kingstonite (Rh3S4) (C2/m): calculated and measured properties

Formation energy: calculated: r2SCAN -0.619 eV/atom | measured: -357.7 kJ/mol, or -0.5296 eV/atom (formation enthalpy, 298 K); -357.73 kJ/mol, or -0.52966 eV/atom (formation enthalpy, 298 K)